Compound & Symmetry & Functional & Result \\
\hline
Cs1 Ho1 O8 W2 & P-3m1, #164 & DFT-r2SCAN & me* 1.40 m_0 \\
Ir1 Ni3 V1 & Cm, #8 & DFT-r2SCAN & C44 161 GPa; C55 95.4 GPa; C66 149 GPa; C15 32.0 GPa; C25 -4.9 GPa; C35 -39.7 GPa \\
AgZn2Al2 & R-3m & DFT-r2SCAN & density of states at the Fermi level 0.22 per eV per atom \\
Au3 Mg1 Zn2 & P4/mmm, #123 & DFT-r2SCAN & ħω_p (intraband, unscreened) 8.47 eV; minimum unscreened plasma energy over polarizations 7.40 eV; plasmonic FOM (−Re ε/Im ε) at 633 nm 0.74; solar absorptivity of the opaque material 18 %; visible light transmission (VLT) through a 10 nm film 17 %; spectral width of the indefinite-permittivity range 0.00 eV \\